First-principles data

## Bi2CsBr7 in P-1, triclinic, (010) slab, Br-terminated, with Br and Cs beneath
r2SCAN+rVV10 results
outward displacement of the outermost Br atoms relative to the slab centre: -0.03 Å

## CuPd3Zr2 in P4mm, tetragonal, (100) slab, terminated by half a layer of ZrPd2, with ZrPdCu beneath
r2SCAN results
outward displacement of the outermost Zr atoms relative to the slab centre: -0.14 Å

## Nb4MnS8 in P63/mmc, hexagonal, (0001) slab, terminated by half a layer of Mn, with 4 S beneath
r2SCAN results
outward displacement of the outermost Mn atoms relative to the slab centre: -0.33 Å

## Mn2Ba2As2O in C2/m, monoclinic, (20-1) slab, As-terminated, with Mn beneath
r2SCAN results
outward displacement of the outermost As atoms relative to the slab centre: -0.14 Å

## ruthenium monosilicide in Immm, orthorhombic, (011) slab, Si-terminated, with Ru beneath
r2SCAN results
outward displacement of the outermost Si atoms relative to the slab centre: 0.04 Å

## BaSi2O2N2 in Pbcn, (100) surface, ending in half a plane of Ba over O
r2SCAN results
outward displacement of the outermost Ba atoms relative to the slab centre: -0.60 Å

## NiY2As2 in P63/mmc, hexagonal, (10-10) slab, terminated by As (out of Y2As), with 2 Y (out of Y2As) and Ni2As2 beneath
r2SCAN results
outward displacement of the outermost As atoms relative to the slab centre: -0.16 Å

## lanthanum sulphate in C2/c, monoclinic, (100) slab, terminated by half a layer of O, with S beneath
r2SCAN results
outward displacement of the outermost O atoms relative to the slab centre: 0.02 Å

## Ba3ZnAl4 in Pmmn, (010) surface, ending in Ba over Al
r2SCAN results
outward displacement of the outermost Ba atoms relative to the slab centre: -0.27 Å

## RuNb2B2 in P4/mnc, tetragonal, (100) slab, Nb-terminated, with Nb and 2 B beneath
r2SCAN results
outward displacement of the outermost Nb atoms relative to the slab centre: -0.16 Å

## ErNaSe2 in R-3m, rhombohedral, (10-11) slab, terminated by half a layer of Na, with Se beneath
r2SCAN results
outward displacement of the outermost Na atoms relative to the slab centre: -0.25 Å

## Ga2ZnCo3 in P4/mmm, tetragonal, (001) slab, terminated by half a layer of Zn, with Co beneath
r2SCAN results
outward displacement of the outermost Zn atoms relative to the slab centre: -0.09 Å

## ScNiSr2PO3 in P4/nmm, tetragonal, (110) slab, terminated by half a layer of NiO2, with Sr2ScPO beneath
r2SCAN results
outward displacement of the outermost Ni atoms relative to the slab centre: -0.47 Å
outward displacement of the outermost O atoms relative to the slab centre: -0.32 Å

## caesium dinitramide in Pca21, orthorhombic, (100) slab, O-terminated, with Cs and N beneath
r2SCAN results
outward displacement of the outermost O atoms relative to the slab centre: -0.14 Å

## D03 GaFe3 in Fm-3m, cubic, (111) slab, terminated by half a layer of Fe, with Fe and Ga beneath
r2SCAN results
outward displacement of the outermost Fe atoms relative to the slab centre: -0.23 Å

## RuIr3O8 in Immm, (001) surface, ending in 2 O over RuIr3O4
r2SCAN results
outward displacement of the outermost O atoms relative to the slab centre: 0.00 Å

## NiGeO3 in R-3, rhombohedral, (10-14) slab, O-terminated, with 2 O beneath
r2SCAN+U results
outward displacement of the outermost O atoms relative to the slab centre: -0.05 Å

## IrNb in P4/mmm, tetragonal, (001) slab, terminated by half a layer of Ir, with Nb beneath
r2SCAN results
outward displacement of the outermost Ir atoms relative to the slab centre: -0.20 Å

## BiLu2O2 in I4/mmm, tetragonal, (103) slab, O-terminated, with Lu2Bi beneath
r2SCAN results
outward displacement of the outermost O atoms relative to the slab centre: 0.04 Å

## Ti3As in P42/n, tetragonal, (100) slab, Ti-terminated, with As and Ti beneath
r2SCAN results
outward displacement of the outermost Ti atoms relative to the slab centre: -0.20 Å

## NbSr2O3N in Cmcm, orthorhombic, (110) slab, terminated by half a layer of O, with O beneath
r2SCAN results
outward displacement of the outermost O atoms relative to the slab centre: -0.39 Å

## ZnHf2 in I4/mmm, tetragonal, (101) slab, terminated by half a layer of Zn, with Hf beneath
r2SCAN results
outward displacement of the outermost Zn atoms relative to the slab centre: -0.09 Å

## caesium lanthanum sulfate in P21/c, monoclinic, (10-2) slab, O-terminated, with O, O and SO beneath
r2SCAN results
outward displacement of the outermost O atoms relative to the slab centre: 0.04 Å

## KNaCuSi4O10 in P-1, (010) surface, ending in O over O
r2SCAN results
outward displacement of the outermost O atoms relative to the slab centre: 0.00 Å

## In2BP3O12 in P63/m, hexagonal, (10-11) slab, terminated by half a layer of O, with P beneath
r2SCAN results
outward displacement of the outermost O atoms relative to the slab centre: -0.04 Å

## MgGa2F6 in C2/c, (11-1) surface, ending in half a plane of Ga2F2 over Ga
r2SCAN results
outward displacement of the outermost Ga atoms relative to the slab centre: 1.14 Å
outward displacement of the outermost F atoms relative to the slab centre: 0.04 Å

## GaAuTi6 in Pm-3, cubic, (110) slab, terminated by half a layer of Ti, with 2 Ti and AuGa beneath
r2SCAN results
outward displacement of the outermost Ti atoms relative to the slab centre: -0.28 Å

## PbIn4Sr3 in Cmcm, orthorhombic, (100) slab, PbIn4Sr3-terminated, with PbIn4Sr3 beneath
r2SCAN results
outward displacement of the outermost In atoms relative to the slab centre: 0.11 Å
outward displacement of the outermost Sr atoms relative to the slab centre: 0.01 Å
outward displacement of the outermost Pb atoms relative to the slab centre: -0.09 Å

## cristobalite-type BAsO4 in I-4, (100) surface, ending in O over O
r2SCAN results
outward displacement of the outermost O atoms relative to the slab centre: 0.08 Å

## GaHo3S6 in Cmc21, orthorhombic, (110) slab, S-terminated, with Ho beneath
r2SCAN results
outward displacement of the outermost S atoms relative to the slab centre: -0.04 Å

## Pr2Ni2Sn in Immm, (101) surface, ending in half a plane of Ni over Pr
r2SCAN results
outward displacement of the outermost Ni atoms relative to the slab centre: -0.41 Å

## Ho2SrS4 in Pnma, orthorhombic, (100) slab, Sr-terminated, with S beneath
r2SCAN results
outward displacement of the outermost Sr atoms relative to the slab centre: -0.46 Å